DFT results

[r2SCAN] Fe2CoAlC (P4/mmm): elastic constant (C11) = 347 GPa, elastic constant (C12) = 90.1 GPa, elastic constant (C13) = 75.8 GPa, elastic constant (C33) = 358 GPa, elastic constant (C44) = 65.0 GPa, elastic constant (C66) = 80.6 GPa
[r2SCAN+U] VCrGa₂O₆ (R3, No. 146): electrons per atom (filled shells, V 3d) = 3.1, band centre from the valence band top (filled shells, V 3d) = -2.19 eV, electrons per atom (filled shells, O 2p) = 5.0, band centre from the valence band top (filled shells, O 2p) = -4.21 eV
[r2SCAN+U] NbCrF₆ (P-1, No. 2): mean Bader charge (Cr) = 1.66 e, mean Bader charge (Nb) = 2.73 e, mean Bader charge (F) = -0.73 e
[r2SCAN+rVV10] DyErSe2Br2 (Pmm2) (remark: 4f levels left out): energy above hull = 1 meV/atom, density = 5.96 g/cm³
[r2SCAN+rVV10] CsBS₂ (R-3c, No. 167): hole mass (in the ab plane) = 3.3 m_e, hole mass (along c) = 8.1 m_e
[r2SCAN] Cu₄PtNb (F-43m, No. 216): field gradient Vzz (Nb) = 0.00 ×10²¹ V/m², field gradient Vzz (Pt) = 0.00 ×10²¹ V/m², field gradient Vzz (Cu) = -4.28 ×10²¹ V/m², field gradient's asymmetry (Cu) = 0.00, quadrupole coupling size (Cu) = 22.7 MHz, highest NQR line (Cu) = 11.4 MHz
[r2SCAN] lacunar spinel V₄GaSe₈ (F-43m, No. 216): site moments (V) = 1.28 μB
[r2SCAN+rVV10] BiGaSr₂Sb (Pmmn, No. 59): mean interband ε2 from 800 to 2500 nm = 3.9
[r2SCAN] Ga₂AgBaSi (Imm2, No. 44): field gradient Vzz (Ba) = 3.78 ×10²¹ V/m², field gradient's asymmetry (Ba) = 0.14, quadrupole coupling size (Ba) = 21.6 MHz, highest NQR line (Ba) = 10.8 MHz, field gradient Vzz (Ag) = -5.58 ×10²¹ V/m², field gradient's asymmetry (Ag) = 0.99
[HSE06] Hg₂NaCs₃F₉ (P-3m1, No. 164): calculated band gap = 0.00 eV
[r2SCAN+U] Mn3Cr(PO4)6 (R3): electrons per atom (filled shells, Mn 3d) = 4.7, band centre from the valence band top (filled shells, Mn 3d) = -4.19 eV, electrons per atom (filled shells, Cr 3d) = 3.9, band centre from the valence band top (filled shells, Cr 3d) = -4.32 eV, electrons per atom (filled shells, P 3p) = 1.0, band centre from the valence band top (filled shells, P 3p) = -5.15 eV
[r2SCAN] BaIn2Sn8 (C2/m): quadrupole coupling size (In) = 181 MHz, highest NQR line (In) = 29.4 MHz
[r2SCAN] Zn₄Au₉Ag₂ (P-3m1, No. 164): colour CIELAB (L*) = 93, colour CIELAB (a*) = -3, colour CIELAB (b*) = 8, colour CIELAB (C*) = 9
[r2SCAN] PtNi (Pm, No. 6): states at the Fermi level = 0.77 per eV per atom
[r2SCAN] AgLi₂Rb₃F₉ (P-3m1, No. 164): plasma frequency = 0.56 eV, rms Fermi velocity = 0.67 ×10⁵ m/s, resistivity times mean free path = 112 ×10⁻¹⁶ Ω m², lowest plasma frequency = 0.26 eV, highest plasma frequency = 0.67 eV, resistivity times mean free path along best axis = 82.2 ×10⁻¹⁶ Ω m²
[r2SCAN] Pt₄Sr₂Si₃Sb (P-4m2, No. 115): mean Bader charge (Sr) = 1.42 e, mean Bader charge (Pt) = -1.32 e, mean Bader charge (Si) = 0.67 e, mean Bader charge (Sb) = 0.42 e